First-principles data

| Crystal | Case | Theory | Isotropic HFCC for ¹³C [MHz] | ¹³C anisotropic hyperfine parameter b (A∥ = a + 2b) [MHz] | net spin within the atom's Voronoi cell [electrons] |
|---|---|---|---|---|---|
| diamond (C) | Si–N defect pair (Si(C)–N(C)), charge 0, spin 1/2, about Cs symmetry, nucleus: C with 3 C at 1.48 to 1.49 Å, with the most spin | DD-PBE0 on HSE06 geometries | 171 | 68.1 | 0.569 |